Computed values

[TASK] substitutional O on an As site near the Al2O3/In0.5Ga0.5As(001) interface with As-terminated In0.5Ga0.5As, 7.3 Å into the In0.5Ga0.5As from interface 1, the upper As-terminated (001) face of In0.5Ga0.5As against Al2O3, site bonded to 2 Ga + 2 In (remark: one site in one model; a metastable level in HSE06; the same calculation in HSE06 missed its lab check): thermodynamic charge-state transition energy (+1/0) from the valence band top of In0.5Ga0.5As = 0.80 eV, thermodynamic charge-state transition energy (0/-1) from the valence band top of In0.5Ga0.5As = 0.15 eV